Simulation summary

With DFT (PBEsol), we obtain for a neutral vacant Ge site (VGe) (4-fold site) in La₂Rh₄AlGe₃ (space group P4̄m2) (pure-element reservoirs, 30-atom supercell) a formation energy E_f of 1.82 eV.

With r2SCAN meta-GGA, we obtain for a neutral vacant Zr site (VZr) in Zr₂TiNi₉ (space group P4/mmm) (pure-element reservoirs, 48-atom supercell) a formation energy E_f of 3.03 eV.

Calculations on the neutral O interstitial (Oᵢ) in ordered Sc₀.₁₂₅In₀.₁₂₅Al₀.₇₅N (space group P3m1) (pure-element reservoirs, 48-atom supercell) with SCAN (remark: doubtful: it includes the strain energy of another functional's geometry) yield a formation energy E_f of 0.16 eV.

With SevenNet-0 (machine-learned potential), we obtain for a neutral vacant O site (VO) (next to 1 Si and 3 Zn) in ordered Mg₀.₅Zn₁.₅SiO₄ (space group Imm2) (pure-element reservoirs, 28-atom supercell) a formation energy E_f of 4.57 eV.

With PET-OMAD-S (machine-learned potential), we obtain for a neutral Ga antisite on the Sc site (GaSc) (site 1 of 2) in Y₃Sc₂GaN₆ (space group Cm) (pure-element reservoirs, 36-atom supercell) a formation energy E_f of 4.17 eV.

With DFT (PBEsol), we obtain for a neutral Au antisite on the Nb site (AuNb) in TiNbAu (space group P4/nmm) (pure-element reservoirs, 24-atom supercell) a formation energy E_f of -0.32 eV.

With SevenNet-0 (machine-learned potential), we obtain for a neutral La antisite on the Sr site (LaSr) in Sr₂LaSbO₆ (space group P2₁/c) (pure-element reservoirs, 40-atom supercell) a formation energy E_f of -1.04 eV.

Calculations on a neutral vacant Mo site (VMo) in ordered W₀.₇₅Mo₀.₂₅N (space group Pmn2₁) (pure-element reservoirs, 32-atom supercell) with HSE06 hybrid DFT (remark: doubtful: it includes the strain energy of another functional's geometry) yield a formation energy E_f of -2.45 eV.

With MS-PBEl, we obtain for a neutral C interstitial in AgIn4 (space group I4/mmm) (25-atom cell, Ag-rich) (remark: doubtful: it includes the strain energy of another functional's geometry) a formation energy E_f of 3.20 eV.

With HSE06 hybrid DFT, we obtain for a neutral N vacancy (site 1 of 2) in Al5N4P (space group I-4m2) (50-atom cell, from the pure elements) (remark: doubtful: it includes the strain energy of another functional's geometry) a formation energy E_f of 5.22 eV.

With HSE06 hybrid DFT, we obtain for a neutral vacant Zn site (VZn) (site 2 of 2) in ordered Cd₀.₂₅Hg₀.₂₅Zn₀.₅Se (space group Pm) (pure-element reservoirs, 32-atom supercell) (remark: doubtful: it includes the strain energy of another functional's geometry) a formation energy E_f of 4.14 eV.

Calculations on a neutral vacant Nb site (VNb) in NbAuAl (space group P6₃/mmc) (pure-element reservoirs, 36-atom supercell) with MACE-MPA-0 (machine-learned potential) yield a formation energy E_f of 0.86 eV.

With DFT-LDA, we obtain for a neutral vacant Ni site (VNi) (site 3 of 3) in IrCo₆Ni₅ (space group Cmmm) (pure-element reservoirs, 36-atom supercell) (remark: doubtful: it includes the strain energy of another functional's geometry) a formation energy E_f of 2.53 eV.

With r2SCAN-L, we obtain for a neutral vacant Zr site (VZr) (site 3 of 3) in Zr₅P₂S₄ (space group R3̄m) (pure-element reservoirs, 33-atom supercell) (remark: doubtful: it includes the strain energy of another functional's geometry) a formation energy E_f of 5.10 eV.

Calculations on a neutral H interstitial in In8P5As2Sb (space group Amm2) (32-atom cell, from the pure elements) with r2SCAN meta-GGA (remark: doubtful) yield a formation energy E_f of 1.31 eV.

With r2SCAN meta-GGA, we obtain for a neutral vacant Si site (VSi) in HfTa₂Si₂ (space group P4/mbm) (pure-element reservoirs, 40-atom supercell) a formation energy E_f of 2.66 eV.

Calculations on the neutral Li interstitial (Liᵢ) in HfTi₂O₆ (space group P1) (pure-element reservoirs, 36-atom supercell) with r2SCAN+rVV10 yield a formation energy E_f of -2.32 eV.

Calculations on a neutral vacant Co site (VCo) (next to 1 Al, 4 Co and 7 Cu) in Co₄Cu₇Al (space group Cm) (pure-element reservoirs, 36-atom supercell) with r2SCAN meta-GGA (remark: doubtful: it includes the strain energy of another functional's geometry) yield a formation energy E_f of 0.88 eV.

Calculations on a neutral Te antisite on the Se site (TeSe) in Fr₃TeSe (space group P6̄) (pure-element reservoirs, 30-atom supercell) with HSE06 hybrid DFT (remark: doubtful: it includes the strain energy of another functional's geometry) yield a formation energy E_f of 0.30 eV.

Calculations on a neutral Te-on-As antisite (site 1 of 3) in Sc6As5Te (space group C2/m) (36-atom cell, from the pure elements) with r2SCAN meta-GGA yield a formation energy E_f of 0.62 eV.

Calculations on a neutral N interstitial (Nᵢ) in CaLaN₄ (space group C2) (pure-element reservoirs, 24-atom supercell) with r2SCAN meta-GGA yield a formation energy E_f of 1.80 eV.

With r2SCAN+D3(BJ), we obtain for a neutral vacant O site (VO) in CaC₄O₄ (space group I4₁/amd) (pure-element reservoirs, 36-atom supercell) a formation energy E_f of 4.53 eV.

With DFT-LDA, we obtain for the neutral H interstitial (Hᵢ) in In₅AlAs₃Sb₃ (space group Pm) (pure-element reservoirs, 24-atom supercell) (remark: doubtful: it includes the strain energy of another functional's geometry) a formation energy E_f of 0.97 eV.

With r2SCAN+D3(BJ), we obtain for a neutral vacant Ca site (VCa) in Ca₂PbI₆ (space group P3̄1m) (pure-element reservoirs, 27-atom supercell) a formation energy E_f of 7.31 eV.

Calculations on a neutral Te-on-Cd antisite (site 4 of 5) in Cd5ZnS3Te3 (space group Cm) (36-atom cell, from the pure elements) with SCAN+rVV10 (remark: doubtful: it includes the strain energy of another functional's geometry) yield a formation energy E_f of 2.34 eV.

With HSE06 hybrid DFT, we obtain for a neutral Ga-on-Al antisite (site 1 of 4) in Ga3Al4As6Sb (space group Imm2) (28-atom cell, from the pure elements) (remark: doubtful: it includes the strain energy of another functional's geometry) a formation energy E_f of 0.34 eV.

Calculations on a neutral O interstitial (Oᵢ) in SrPb₃Ti₄O₁₂ (space group Amm2) (pure-element reservoirs, 40-atom supercell) with HSE06 hybrid DFT (remark: doubtful: the cell isn't fully relaxed) yield a formation energy E_f of 1.40 eV.

Calculations on a neutral In interstitial (Inᵢ) in Au₁₄ZnIn (space group P4/mmm) (pure-element reservoirs, 32-atom supercell) with vdW-DF-C09 (remark: doubtful: it includes the strain energy of another functional's geometry) yield a formation energy E_f of 3.04 eV.

Calculations on a neutral Pb interstitial (Pbᵢ) in PbVO₃Cl (space group Pnma) (pure-element reservoirs, 48-atom supercell) with HSE06 hybrid DFT yield a formation energy E_f of 1.26 eV.

Calculations on a neutral Sr-on-Y antisite in Sr3Mg4Y (space group P4/mmm) (32-atom cell, from the pure elements) with SCAN+rVV10 (remark: doubtful: it includes the strain energy of another functional's geometry) yield a formation energy E_f of 0.12 eV.

With DFT (PBEsol), we obtain for a neutral vacant Ir site (VIr) in IrRhCo₂ (space group I4̄m2) (pure-element reservoirs, 36-atom supercell) a formation energy E_f of 2.19 eV.

With MACE-MPA-0 (machine-learned potential), we obtain for a neutral vacant Mn site (VMn) in MnHfAs₂ (space group P3̄m1) (pure-element reservoirs, 32-atom supercell) a formation energy E_f of 0.61 eV.